TlBr$_2$I (P6$_3$/mmc), sulfur-on-iodine substitution (SI), on 1 of 8 sublattice sites by HSE06 (remark: doubtful: it includes the strain energy of another functional's geometry) => substitution energy 2.3 eV
SnCa$_2$O$_4$ (Pbam), bismuth-on-calcium substitution (BiCa), on 1 of 8 sublattice sites by PBEsol => substitution energy 5.9 eV
Al$_3$Ag (Pmmn), (010) surface, 6.0 Å thick film by r2SCAN+rVV10 => vacuum work function 4.5 eV
PtTa (P4/nmm), (110) surface, 11.8 Å thick film by MACE-MPA-0 (machine-learned potential) => γ$_{surf}$ 1.8 J/m^2